| Formula | System | Theory | Remark | log10 of the reactive sticking coefficient at 300 °C, neglecting site blocking by the layer |
|---|---|---|---|---|
| reaction N2H4* → 2 NH2* on Ru(0001) precovered with 1.3 hfac per nm² | 1.59 nm² cell, hfac: hexafluoroacetylacetonate | harmonic transition-state theory on RPBE//rev-vdW-DF2 | any barrier to entering the layer is left out | 0.0 |